Computed values

| Crystal | Symmetry | Case | Theory | Remark | Result |
|---|---|---|---|---|---|
| MoNbSe3S | P3m1, No. 156 | (0001) plane strained biaxially by -1.5% | rev-vdW-DF2 | - | N(EF) 0.508 states/eV per atom; strain-induced change in total energy 6.198 meV atom⁻¹; mean biaxial stress (tension positive) -3.264 GPa |
| CaAg5 | P6/mmm | on the lattice of SrAg5 | DFT-PBEsol | - | N(EF) 0.393 states/eV per atom |
| zirconium mononitride | P-6m2, No. 187 | - | DFT-PBEsol | - | N(EF) 0.908 states/eV per atom; Fermi velocity averaged over the Fermi surface 2.841 10⁵ m/s |
| CoAg | R-3m | - | DFT-PBE | - | N(EF) 1.025 states/eV per atom; Fermi velocity averaged over the Fermi surface 3.614 10⁵ m/s; spin polarization around the Fermi energy -72.52 %; maximum local spin moment 1.914 Bohr magnetons; energy difference ΔE with respect to the Cmmm phase -49.38 meV atom⁻¹ |
| Mn6AuGaC2 | P4/mmm | - | AM05 | - | N(EF) 0.620 states/eV per atom; spin polarization around the Fermi energy -56.28 %; maximum local spin moment 2.941 Bohr magnetons |
| BiCuO2 | P4mm, No. 99 | - | DFT-r2SCAN | - | N(EF) 0.175 states/eV per atom; Fermi velocity averaged over the Fermi surface 5.334 10⁵ m/s |
| TiScN2 | P4/mmm, No. 123 | - | RPBE | - | N(EF) 0.305 states/eV per atom; Fermi velocity averaged over the Fermi surface 6.162 10⁵ m/s |
| bismuth orthovanadate | P-4m2, No. 115 | at p = 10 GPa | rev-vdW-DF2 | doubtful: it relaxed to a cell whose proportions differ from the given one's by over 8% | N(EF) 0.756 states/eV per atom |